DFT results

Crystal	Symmetry	Functional	Average La-site bond length (6 nearest neighbors) [Å]
Nb2AlLaO8	Cm	DFT (r2SCAN)	2.367